First-principles data

| crystal | symmetry | functional | remark | result |
|---|---|---|---|---|
| PrSc(BO₃)₂ | R-3, #148 | r2SCAN meta-GGA | 4f levels left out | convex hull distance ΔE_hull 21 meV per atom; crystallographic density Dx 4.32 g cm⁻³ |
| CrMn₂Ir | P4/mmm, #123 | r2SCAN meta-GGA | - | ratio of absorption cross-section to particle volume for a small sphere suspended in water at wavelengths of 400 to 700 nm 11 μm²/μm³; ratio of absorption cross-section to particle volume for a small sphere suspended in water at wavelengths of 700 to 1350 nm 4.6 μm²/μm³ |
| Mg2SiSe4 | Pnma | r2SCAN + SOC | - | energy separation of the spin-split valence bands 0.00 meV; linear spin-splitting coefficient for holes 0.00 eV Å; spin splitting of the conduction band 0.00 meV; linear spin-splitting coefficient of the conduction band 0.00 eV Å |
| Ta₃Mo | P2₁/m, #11 | r2SCAN meta-GGA | - | elastic constant C11 337 GPa; elastic constant C12 152 GPa; elastic constant C13 169 GPa; elastic constant C22 307 GPa; elastic constant C23 187 GPa; elastic constant C33 292 GPa |